Ce₂O₉P₂ (space group Cmce) by r²SCAN shifted to the HSE06 gap → refractive index at long wavelengths 1.85, electronic permittivity 3.43, refractive index at 589 nm 1.93, birefringence at long wavelengths 0.187, birefringence at 589 nm 0.213, Abbe number 14
sodium aluminum molybdate (space group P3̄m1) by DFT-HSE06 → computed band gap 5.34 eV [measured: NaAlMo2O8 (monoclinic, C2/c): optical gap 4.5 eV (ceramic, diffuse reflectance)]